DFT results

With r2SCAN on r2SCAN+rVV10 geometries, we obtain for Al in place of Hf paired with a vacancy of O at the 180° domain wall on (100) in polar orthorhombic (Pca21) HfO2 (with the tetragonal pattern reversed and the polar layers in register, charge +1, defect at (0, 0, 0) and (-0.25, -0.25, 0.25) of the non-polar parent's cell, 3-fold O site, one defect per 51 Å² of wall) (remark: not checked against measurements; uncorrected for its images' field, which can attract the wall) a size of its energy difference between the two domains of 0.003 eV. With HSE06 (partly with r2SCAN force constants) + T-matrix and Boltzmann transport, we obtain for Cd_Ga in zincblende gallium arsenide in F-43m (charge state -1, free-carrier scattering neglected, defect concentration 1 × 10²⁰ cm⁻³) (remark: the same calculation in r2SCAN missed its lab check on dopants that give free carriers; the defect's scattering is probably a little low) a lattice thermal conductivity at 300 K (free paths limited by boundaries to 20 nm) of 5.89 W/(m K), a lattice thermal conductivity at 300 K (free paths limited by boundaries to 100 nm) of 11.7 W/(m K) and a lattice thermal conductivity at 300 K (free paths limited by boundaries to 1000 nm) of 20.2 W/(m K). Calculations on an N vacancy near the interface of Al2O3 on GaN(0001) (0.9 Å into the GaN from interface 2, the N face, (000-1), of GaN against Al2O3, at a site bonded to 1 Al + 3 Ga) with HISS (remark: one site in one model; the same calculation in HSE06 missed its lab check) yield a transition level above valence band of GaN (+1/0) of 3.89 eV. With RPBE//rev-vdW-DF2, we obtain for the reaction H2* → 2 H* on Mo(110) precovered with 1.7 (Cp) per nm² (1.75 nm² cell) (remark: the clean surface's cell may differ in width) an energy of the transition state less that on the clean surface, both relative to the gas of 0.06 eV. Calculations on a Zn atom (with a share of the trapped electrons; neighbours O at 1.94, 1.96 and 2.16 Å; nearest metal Zn at 2.53 Å; 2.77 Å from the defect) at interstitial H (charge -1; as a hydroxyl; nearest metals Ga at 2.5 Å, Zn at 2.8 Å, In at 2.9 Å, Ga at 3.0 Å and Zn at 3.3 Å) in amorphous 1:1:2 indium-gallium-zinc oxide with r2SCAN meta-GGA (remark: such values missed their lab check; a learned potential made the glass; metals trap two of the electrons, and in HSE06 such forms are almost never as stable as charge +1; includes a lasting rearrangement of the glass) yield a quadrupole coupling C_Q of ⁶⁷Zn of 22.0 MHz and a field-gradient asymmetry η of 0.72. Calculations on Be_W in bcc tungsten with RPBE (remark: the same calculation in PBEsol missed its lab check) yield a relaxation volume of -4.7 Å³, a slope of the formation energy with tensile biaxial strain in the (110) plane of 102 meV/% and a slope of the formation energy with tensile strain under uniaxial stress along [100] of 39 meV/%. With r2SCAN on HSE06 geometries, we obtain for P_Si-B_Si in beta-silicon nitride (charge +1, spin 1/2, about C1 symmetry, nucleus: N with 3 Si at 1.74 Å, 2.83 Å from the atom with the most spin) (remark: in a test radical the isotropic part was over 25% off the all-electron value) an isotropic ¹⁴N hyperfine coupling a of 7.57 MHz and an axial ¹⁴N hyperfine coupling b (A∥ = a + 2b) of 5.42 MHz. Calculations on an O atom (bonded to 1 In and 3 Zn; 3.50 Å from the defect) at interstitial H (charge +1; as a hydroxyl; nearest metals Zn at 2.4 Å, Zn at 2.5 Å, Zn at 2.5 Å, In at 2.7 Å and Ga at 2.9 Å) in amorphous InGaZnO4 with LAK on r2SCAN geometries (remark: such values missed their lab check; a learned potential made the glass) yield a quadrupole coupling C_Q of ¹⁷O of -2.22 MHz. With transition-state theory on HSE06-D3(BJ)//r2SCAN+rVV10, we obtain for MoOF4 adsorbed on a full inhibitor layer of (dimethylamino)trimethylsilane (bound by SiMe3(NMe2) + H* → SiC3H9* + C2H7N; 2.8 per nm²), less one molecule per cell, on a-SiO2 with a surface OH coverage of 4.1 per nm² (1.45 nm² supercell, gas pressure 10 Pa) (remark: not checked against measurements; one patch of a glass that a learned potential made; the slab has a lower form; with estimated vibrations) a log10 of the equilibrium fractional coverage by the intact molecule, ignoring reactions (400 °C) of -7.2. With r2SCAN meta-GGA, we obtain for a Zn atom (bonded to 4 O at 1.87 to 2.34 Å) in amorphous indium zinc oxide with an atomic In:Zn ratio of 1:1 (defect-free quenched configuration #1) (remark: such values missed their lab check; a learned potential made the glass) a quadrupole coupling C_Q of ⁶⁷Zn of 47.3 MHz and a field-gradient asymmetry η of 0.25. Calculations on rock-salt AlN doped with 16.7 at.% Yb (cation basis) (unstressed, disorder represented by a single Al40Yb8N48 quasirandom cell) with HSE06 on r2SCAN+rVV10 geometries (remark: the same calculation in r2SCAN+rVV10 missed its lab check) yield an energy relative to the wurtzite phase of 334.2 meV per formula unit. Calculations on an In atom (bonded to 4 O and 1 H; to 5 O without the defect; 1.90 Å from the defect) at an O vacancy holding one H (charge +1; as H on metal; the missing O was bonded to 1 In and 3 Zn; nearest metals In at 1.9 Å, Zn at 2.0 Å, Zn at 2.0 Å, Zn at 2.3 Å and Zn at 3.4 Å) in amorphous indium zinc oxide with an atomic In:Zn ratio of 1:3 with LAK on r2SCAN geometries (remark: such values missed their lab check, which had only other elements; a learned potential made the glass; includes a lasting rearrangement of the glass) yield a quadrupole coupling C_Q of ¹¹⁵In of 67 MHz.